Computed values

* ordered Ge0.625Si0.375 (space group Pm), Si_Ge^{×} (site 5 of 5), 32-atom supercell, Ge-rich conditions: TM (remark: doubtful: it includes the strain energy of another functional's geometry) formation energy E_f -0.09 eV
* ordered In0.8Al0.2As0.1P0.1Sb0.8 (space group C222): PET-OMat-S (machine-learned potential) modulus of rigidity (Hill average) 21.08 GPa, E_VRH 54.12 GPa, ω_max(Γ) of the simulation cell 299.1 cm^-1, mixing energy relative to In4AlPSb4 and In4AlAsSb4 in the I-4m2 structure -0.403 meV per atom, Hill-averaged Poisson ratio 0.284, calculated Vickers hardness (empirical relation) 3.183 GPa
* GeS2 (space group P42/nmc), Se substituting for Ge, 1 in 8: evGW0@r²SCAN calculated largest energy gap near the Fermi level 2.402 eV, calculated E_LUMO − E_HOMO 2.402 eV; vs experimental value: undoped GeS2 (amorphous): optical gap 3.07 eV (298 K, Tauc gap)
* Ti2Ba2PN3 (space group Imma): GGA-PBEsol D(E) averaged from about 0.4 eV below to about 0.4 eV above EF 0.108 states/eV per atom
* VNbGe2Sb2 (space group P4mm), Sc_Nb, 1 of 4 replaced: LDA D(E) averaged from about 0.4 eV below to about 0.4 eV above EF 0.430 states/eV per atom
* Pd7SeTe8 (space group C2/m), pair arrangement: intermediate: GGA-PBEsol (remark: doubtful: the cell, or its vacuum, may be too small for this result) pair association energy (negative favors association) -0.111 eV
* Sn2NiMg (space group Cmmm), Fe_Ni, 1 of 9 replaced: r²SCAN D(E) averaged from about 0.4 eV below to about 0.4 eV above EF 0.354 states/eV per atom, spin polarization around the Fermi energy -3.88 %, total magnetization of the cell 2.281 Bohr magnetons, maximum local spin moment 2.365 Bohr magnetons
* Ni4Rh5(101) (space group I4/mmm), slab thickness = 13.2 Å: r²SCAN work function 4.72 eV
* SnAuZr6 (space group Pm-3), In_Sn, 1 of 4 replaced: r²SCAN-L D(E) averaged from about 0.4 eV below to about 0.4 eV above EF 0.891 states/eV per atom
* Ca2Au4Ga3Sn (space group P-4m2), neutral Au vacancy (site 2 of 3), 30-atom cell: r²SCAN+SOC D(E) averaged from about 0.4 eV below to about 0.4 eV above EF 0.394 states/eV per atom
* TaPtS2Se2 (space group Cm), sheet, 4 layers: LDA D(E) averaged from about 0.2 eV below to about 0.2 eV above EF 0.575 states/eV per atom
* Pt3MnO6 (space group Cmmm), V_Pt^{×} (6-fold site), 30-atom supercell, referenced to the pure elements: r²SCAN+rVV10 (remark: not the ground state; doubtful: it includes the strain energy of another functional's geometry) formation energy E_f 2.26 eV
* AlZnCoRh(110) (space group F-43m), slab thickness = 6.2 Å: GGA-PBEsol (remark: doubtful) D(E) averaged from about 0.2 eV below to about 0.2 eV above EF 0.971 states/eV per atom, spin polarization around the Fermi energy -49.41 %
* BiAlLa6 (space group P4/mmm), In_Al, 1 of 4 replaced: HSE D(E) averaged from about 0.4 eV below to about 0.4 eV above EF 1.004 states/eV per atom
* ordered Ga1.25Al0.75NP (space group Pm), V_P^{×} (site 4 of 4), 32-atom supercell, referenced to the pure elements: r²SCAN+rVV10 formation energy E_f 1.95 eV
* Bi3PtBa(010) (space group Pmn2_1), slab thickness = 13.1 Å: vdW-DF-C09 D(E) averaged from about 0.2 eV below to about 0.2 eV above EF 0.462 states/eV per atom